{"compound": "V_O with NH added, near the amorphous HfO2/amorphous In2O3 interface", "system": "d_int = 5.4 Å (in a-HfO2, from interface #1)", "method": "HISS", "remark": "one site in one model; a metastable level in HSE06; the passivant doesn't stay bonded at the defect; includes a wider rearrangement of the stack; the same calculation in HSE06 missed its lab check", "E(+4/+3) − EV, with EV of amorphous In2O3 [eV]": 1.83}